{"formula": "KNaO6Zr2", "sg": "Cm, #8", "xc": "r²SCAN", "mean distance from K to its 7 nearest neighbours [Å]": 2.788, "mean distance from Na to its 7 nearest neighbours [Å]": 2.590}